optB88-vdW//rev-vdW-DF2 run on the reaction dmap* → CH3CHCH2N(CH3)CH3* + O* on Al-terminated Ni2Al3(10-11), dmap: 1-dimethylamino-2-propoxide (remark: the same calculation in rev-vdW-DF2 missed its lab check) finished: activation barrier relative to the adsorbed reactant = 1.22 eV
HSE06 hybrid DFT run on diamond cubic Si, Si_i center, net spin moment: 1 μB for charge +1, 0 μB for charge 0, metastable defect configuration for charge 0 (remark: one charge is never the lowest (negative U)) finished: mass-weighted displacement ΔQ between charge states +1 and 0 = 3.74 amu^½ Å, peak atomic displacement for the +1/0 charge-state pair = 0.65 Å
ωB97M-V/SMD//B3LYP-D4 run on first intermediate in the aqueous cleavage of the Si-N bond of Si(NH2)2-NH in the ring Si(NH2)2NH(SiH2NH)3 (a cluster model of silicon nitride) by HF2⁻, 3 further explicit waters, etchant at 1 mol/L, associative path; at this point: adduct finished: Si-N Wiberg bond order (bond to the leaving group) = 0.71, net atomic charge of the silicon centre from intrinsic atomic orbitals = 1.74 e, intrinsic atomic orbital (IAO) charge of the departing nitrogen = -1.18 e, Wiberg index of the Si–F bond just formed = 0.43
RPBE//rev-vdW-DF2 run on Rh(CH2CHCH2)(CO)2* on CH2CHCH2-precovered Rh(211), 1.9 CH2CHCH2 nm⁻², A = 1.07 nm² (remark: the same calculation in rev-vdW-DF2 missed its lab check on clean surfaces; the layer rearranges into a higher form than its reference, and a lower one may exist) finished: energy of adsorption (negative = exothermic) = -0.94 eV, ΔE_ads relative to the clean surface (positive = weaker adsorption) = 1.36 eV
rev-vdW-DF2 run on Si2H6 adsorbed on Si-terminated Mo3Si(110) precovered with 17.7 F per nm², 1.35 nm² cell (remark: this method missed its lab check on clean surfaces; the surface itself rearranges; it may split as it lands) finished: energy of adsorption (negative = exothermic) = -0.28 eV
LAK on r2SCAN geometries run on Bi-doped GaSb (F-43m, 5.5×10²⁰ cm⁻³, 3.12% of Sb sites substituted), ordered doping with neutral centers, lattice parameters constrained to undoped r2SCAN+rVV10 values, excluding spin-orbit coupling (remark: not checked against measurements) finished: shift of the valence band maximum on doping, referenced to the host atomic cores = 0.021 eV, band-unfolding weight of the VBM state = 100 %, percentage contribution of bismuth to the valence band maximum (VBM) = 2.6 %, E_C(doped) − E_C(undoped) with the host cores aligned = -0.034 eV, spectral weight P_Km(k) of the conduction band edge state = 99 %, projection of the CBM state onto Bi = 3.2 %
transition-state theory on PBEsol with r2SCAN+rVV10's prefactor run on a single P adatom on bare monoclinic HfO2(-111) (remark: the same calculation in r2SCAN+rVV10 missed its lab check on barriers) finished: k_hop,2 per path, second-easiest direction (T = 25 °C) = 9.7e-08 s⁻¹, k_hop,2 per path, second-easiest direction (T = 100 °C) = 0.00085 s⁻¹, k_hop,2 per path, second-easiest direction (T = 250 °C) = 26 s⁻¹, k_hop,2 per path, second-easiest direction (T = 400 °C) = 8300 s⁻¹
HSE06 on r2SCAN geometries run on amorphous In-Ga-Zn-O (In:Ga:Zn = 2:1:2), O atom (bonded to 1 Ga and 2 Zn at 1.84 to 1.99 Å), non-defective cell, melt-quench realization 6 (remark: such values missed their lab check; a learned potential made the glass) finished: ¹⁷O quadrupolar coupling constant C_Q = 3.92 MHz
HSE06 hybrid DFT run on rutile SnO2, Nb_Sn-In_Sn associate, charge +1, spin 1/2, about Cs symmetry, nucleus: Sn with 6 O at 2.06 to 2.08 Å, 3.7 Å from the atom with the most spin finished: local spin population from Voronoi analysis = 0.000 electrons
r2SCAN meta-GGA run on a-In-Zn-O (cation ratio In:Zn = 1:2), O atom (bonded to 2 In and 2 Zn; 3.76 Å from the defect) at interstitial H (charge -1; as H on metal; nearest metals Zn at 1.6 Å, In at 2.2 Å, Zn at 2.4 Å, Zn at 3.1 Å and In at 3.3 Å) (remark: such values missed their lab check; a learned potential made the glass; usually not the lowest form at this charge) finished: ¹⁷O quadrupolar coupling constant C_Q = 2.18 MHz, asymmetry η_Q of the quadrupole coupling tensor = 0.82
HSE06 ΔSCF on r2SCAN+rVV10 geometries run on bare Cu2O(111), C atom (in C3H7Cl2Si; bonded to 2 H and 2 C) of reacted Si(nPr)Cl3 (split into C3H7Cl2Si (on Cu and O) and Cl (on Cu)), coverage 0.81 per nm² (remark: not checked against measurements; another termination may be more stable; the surface is metastable, as it has a lower form; includes a rearrangement of the slab; other products may be lower) finished: core-level C 1s binding-energy shift (relative to C bonded to 2 H and 2 C in gaseous Si(nPr)Cl3) = -0.58 eV
r2SCAN-D4/SMD//B3LYP-D4 with no outer waters run on the aqueous conversion of [Fe(C5H8NO4)(OH)(H2O)3]⁺ (octahedral, sextet, ligand bound by 1 amine N and 1 carboxyl O, protonated at carboxyl O) to [Fe(C5H8NO4)(OH)(H2O)3]⁺ (octahedral, sextet, ligand bound by 2 carboxyl O, protonated at amine N), ligand, in any protonation state: L-glutamate (remark: not checked against measurements) finished: Gibbs energy change under standard-state conditions at 25 °C = -8.7 kJ/mol
PBEsol ΔSCF on HSE06 geometries run on amorphous Hf0.5Zr0.5O2/amorphous SiO2 heterostructure, O atom (bonded to 3 Zr at 2.06 to 2.13 Å; 3.1 Å from the defect's centre; 5.5 Å into the amorphous Hf0.5Zr0.5O2 from the interface) at interstitial H (charge -2; spin moment 1 μB; 4.5 Å into the amorphous Hf0.5Zr0.5O2 from the interface) in a stack (remark: atoms' shifts narrowly missed their lab check; one small model of the interface; includes a wider rearrangement of the stack) finished: initial-state component of the O 1s CLS vs. the same atom in the defect-free cell = -0.10 eV, O 1s ΔBE, final-state part (with defect minus without, same atom) = 0.01 eV
GGA-PBEsol run on HfO2:La (Pca2₁, 6.25% cation-site substitution, 1.56% of O sites vacant for charge balance), one Hf30La2O63 quasi-random supercell as a single-domain (111) film, equibiaxial strain of +3%, Voigt axes set with 1 on the long axis and 3 on the polarization vector counted from the fluorite structure (remark: not checked against measurements) finished: second-order elastic constant C44 = 70 GPa, second-order elastic constant C55 = 21 GPa, second-order elastic constant C66 = 69 GPa
r2SCAN+rVV10 run on slab model of the monoclinic ZrO2 (-111) surface (P21/c, free-standing, 6 cation layers), (2×1) slab cell, clean, 2 La-for-Zr substitution and 1 V_O per 89 Å² surface unit cell, dopants in the surface cation plane (remark: not checked against measurements) finished: dopant solution energy (source: hexagonal La2O3, sink: monoclinic ZrO2) = -0.668 eV per La, doping-induced change in the vacuum level difference (dopant-side surface minus opposite surface) = -0.75 eV
optB88-vdW//rev-vdW-DF2 run on the reaction SiF3I* → SiF2I* + F* on Si-terminated Mo5Si3(110) (remark: not checked against measurements) finished: reaction energy E_rxn, non-interacting separate adsorbates = -0.61 eV
PBE0-D3(BJ)//ωB97X-D3(BJ) run on formation of W(CH2)(CH3)5 and H2 from W(CH3)6 and a free H atom via gas-phase abstraction (remark: the same calculation in ωB97M-V missed its lab check on activation energies) finished: activation enthalpy at 298 K relative to the separated reactants on the doublet surface = 8.4 kJ/mol
LAK on r2SCAN geometries run on a-In-Ga-O (cation ratio In:Ga = 2:1), O atom (bonded to 2 In and 2 Ga; 3.99 Å from the defect) at interstitial H (charge -1; as a hydroxyl; nearest metals In at 2.6 Å, In at 2.6 Å, In at 2.6 Å, Ga at 2.8 Å and In at 2.9 Å) (remark: such values missed their lab check; a learned potential made the glass; it may ionize in a larger cell; metals trap two of the electrons, and in HSE06 such forms are almost never as stable as charge +1) finished: ¹⁷O quadrupolar coupling constant C_Q = 2.28 MHz
PW6B95-D3(BJ)//ωB97X-D3(BJ) run on gas-phase protolysis TiCpCl3 + HCl → TiCl4 + CpH (remark: the same calculation in ωB97M-V missed its lab check on transition metals' reaction enthalpies) finished: ΔH of reaction at 298 K = 38.4 kJ/mol
DFT-LDA run on TiO2:Ga (rutile, 2 Ga_Ti + 1 V_O in 8 f.u.), (110) film strained to lattice-match RuO2, minimum-energy configuration among those sampled, P1 space group (remark: not checked against measurements; for one orientation of the dopants; the film keeps a shear from its dopants' order) finished: in-plane strain imposed via the basal lattice parameter (positive = tensile) = -2.62 %, in-plane strain ε_c imposed through lattice constant c (tensile > 0) = 4.46 %
ωB97M-V//ωB97X-D3(BJ) run on gaseous Ru(vtms)(CO)4, name: tetracarbonyl(vinyltrimethylsilane)ruthenium finished: E(cation, optimized) − E(cation, neutral geometry) = -0.86 eV
RPBE//rev-vdW-DF2 run on hydrogenation of hfac* by H2O* to hfacH* and OH* on Ir(100), Hhfac: hexafluoroacetylacetone (enol), hfac: hexafluoroacetylacetonate (remark: not checked against measurements) finished: reaction energy E_rxn, non-interacting separate adsorbates = -0.09 eV
RPBE on r2SCAN geometries run on TaN in P-62m, #189, In_N center, rich limits from the elemental reference phases or the onset of spontaneous vacancy formation, neglecting secondary compound phases (remark: not checked against measurements; may not be converged with the cell's size) finished: In impurity formation energy in the Ta-rich limit, referenced to bulk In = 9.07 eV, In impurity formation energy in the N-rich limit, referenced to bulk In = 11.04 eV
RPBE on r2SCAN geometries run on interstitially incorporated Nb in amorphous Ta50N32O18, initial guess: largest voids, structure relaxed, mean across sites (remark: the same calculation in r2SCAN missed its lab check; a learned potential made the glass; the glass settled further at some sites; single hops understate the barrier to diffusion) finished: E_m of the easiest single hop = 0.83 eV, E_sol(TS) of the lowest-barrier hop, ref. bulk Nb = 1.61 eV
PBEsol on r2SCAN geometries run on Zr-site Pd in amorphous Ru50Zr50, average over sites (remark: the same calculation in r2SCAN missed its lab check; a learned potential made the glass; some hops end in hardly any well; only 1 site gave a value; sites were chosen for an easy hop of the host's atom) finished: vacancy-hop activation energy relative to Zr self-diffusion (migration barrier difference minus binding energy) = 0.07 eV
HSE06 on r2SCAN geometries run on low-density amorphous InGaZnO4 (5.24 g/cm³), In atom (bonded to 6 O and 1 H; to 5 O without the defect; 2.39 Å from the defect) at an O vacancy with one H 4.2 Å away (charge -1; as H on metal; the missing O was bonded to 2 In and 1 Zn; the metals nearest to the vacant site are In at 1.6 Å, In at 1.8 Å, Zn at 2.2 Å, Zn at 2.6 Å and In at 3.4 Å) (remark: such values missed their lab check, which had only other elements; a learned potential made the glass; metals trap two of the electrons, and in HSE06 such forms are almost never as stable as charge +1) finished: ¹¹⁵In quadrupolar coupling constant C_Q = -243 MHz
HISS run on 4H-SiC in P63mc, #186, Mg_Si-C_Si associate, Si(h) and Si(k) sites, total magnetization 3 μ_B (q = +1) and 2 μ_B (q = 0) (remark: the spin is unsure; this method missed its lab check) finished: (0/+1) CTL above the VBM = 0.51 eV, (0/+1) CTL below the CBM = 3.17 eV
HSE06 hybrid DFT run on argutite (GeO2), Mo_Ge center, charge 0, spin 1, about D2h symmetry, nucleus: O with 2 Ge at 1.86 to 1.88 Å and 1 Mo at 1.99 Å, 1.99 Å from the atom with the most spin, mean of 4 alike finished: ¹⁷O A_iso = 1.69 MHz, ¹⁷O dipolar hyperfine coupling T (A∥ = a_iso + 2T) = -2.30 MHz, ¹⁷O quadrupole coupling constant = 5.83 MHz, asymmetry of the EFG tensor = 0.85, local spin population from Voronoi analysis = 0.066 electrons, local p-channel spin population (PAW-sphere projection) = 0.018 electrons
LAK on r2SCAN geometries run on amorphous In-Zn oxide (In:Zn = 1:1), In atom (neighbours O at 2.07, 2.08, 2.12, 2.14 and 2.18 Å; nearest metal Zn at 3.00 Å; 4.43 Å from the defect) at an O vacancy holding one H (charge 0; as H on metal; the missing O was bonded to 2 In and 1 Zn; nearest metals Zn at 1.9 Å, In at 2.1 Å, In at 2.9 Å, In at 3.2 Å and In at 3.4 Å) (remark: not checked against measurements; a learned potential made the glass; it may ionize in a larger cell; the isotropic part lacks core polarization; this form is never the stable one in HSE06) finished: isotropic ¹¹⁵In HFCC = 109 MHz, principal value of A(¹¹⁵In) with the smallest magnitude = 105 MHz, middle eigenvalue of the In-115 hyperfine matrix (ordered by magnitude) = 105 MHz, principal value of A(¹¹⁵In) with the largest magnitude = 116 MHz
HSE06 hybrid DFT run on V_N carrying 2 extra H atoms near the Si3N4/Si(001) heterointerface, within non-crystalline Si3N4, 0.3 Å from interface no. 1 (remark: one site in one model; the passivant doesn't stay bonded at the defect) finished: integrated spin density in charge state +3 = 0.00 μB
r2SCAN meta-GGA run on NbAl3 in I4/mmm, D022 structure, under a constant hydrostatic tension of 2 GPa, in tension along [100], other stresses relaxed, stress and strain counted from the hydrostatic state (remark: past the first instability in r2SCAN) finished: frequency of the softest non-translational phonon mode in a small supercell under 15% tensile strain (negative values denote imaginary modes) = -1.24 THz
ωB97M-V//ωB97X-D3(BJ) run on gaseous WCl4(OiPr)2, name: tetrachlorodiisopropoxotungsten (remark: not checked against measurements) finished: vertical IP = 10.31 eV